Calculated properties

| Crystal | Symmetry | Method | Result |
|---|---|---|---|
| FrCr(SeO4)2 | No. 148 | r2SCAN+U | electron density-of-states effective mass 13 mₑ; conduction band effective density of states N_c at 300 K 1.2e+21 cm⁻³; spacing of the two lowest conduction bands in the spin channel of the CBM 0.01 eV; separation between the spin-up and spin-down conduction band minima 0.29 eV; effective hole mass 17 mₑ; m*_DOS,h 15 mₑ |
| Bi4V2O11 | No. 8 | r²SCAN | electron density-of-states effective mass 3.3 mₑ; conduction band effective density of states N_c at 300 K 1.5e+20 cm⁻³; energy of the next conduction band above the lowest one 0.02 eV; effective hole mass 2.8 mₑ; m*_DOS,h 3.6 mₑ; effective valence band density of states (300 K) 1.7e+20 cm⁻³ |
| K3Mg2F7 | No. 139 | r²SCAN | electron density-of-states effective mass 0.62 mₑ; conduction band effective density of states N_c at 300 K 1.2e+19 cm⁻³; energy of the next conduction band above the lowest one 1.67 eV; effective hole mass 9.0 mₑ; m*_DOS,h 10 mₑ; effective valence band density of states (300 K) 8.4e+20 cm⁻³ |
| Na8ZrP4 | Fd-3m | r²SCAN | electron density-of-states effective mass 0.79 mₑ; conduction band effective density of states N_c at 300 K 1.8e+19 cm⁻³; energy of the next conduction band above the lowest one 0.24 eV; effective hole mass 1.6 mₑ; m*_DOS,h 3.1 mₑ; effective valence band density of states (300 K) 1.4e+20 cm⁻³ |